With r²SCAN+rVV10, we obtain for the band of the Si-H stretch of SiH bonded to three Si (3 modes per cell) at the reacting site after the step Si-H* + MoO2Cl2 → Si-MoO2Cl* + HCl on H–Si(111) (one Si–H bond per surface Si) (1.2 nm² per periodic cell) (remark: not checked against measurements; this method's intensities are noisy on Si and Ge, and weak ones by twofold or more; the product may have lower forms) a surface-normal component of the infrared intensity per cell of 14 km/mol.